DFT results

crystal; space group; theory; calculated energy band gap [eV]
SbBSe; R-3m, No. 166; HSE06 hybrid DFT; 0.00